Formula & Symmetry & Functional & Remark & top zone-centre optical mode [1/cm] \\
\hline
tetragonal BaAg$_2$Zn$_2$ & I4/mmm & WC & without LO-TO splitting & 183 \\
tetragonal Fe$_4$Pt$_5$Ni$_4$ & I4/m & PET-OMat-S (machine-learned potential) & without LO-TO splitting & 264 \\
monoclinic Cd$_2$Zn$_3$Se$_2$Te$_3$ & Cm & PET-OMat-S (machine-learned potential) & without LO-TO splitting & 192 \\
Sc4Te4Se & C2/m & GGA-PBEsol & without LO-TO splitting & 241 \\
La2CoAg & P21/m & GGA-PBEsol & without LO-TO splitting & 145 \\
Ba4SnF10 & I4/m & GGA-PBEsol & without LO-TO splitting & 309 \\
hexagonal ZrIrAs & P$\bar{6}$2m & GGA-PBEsol & without LO-TO splitting & 259 \\
cubic MgIrAgIn & F$\bar{4}$3m & PET-OMAD-S (machine-learned potential) & without LO-TO splitting & 259 \\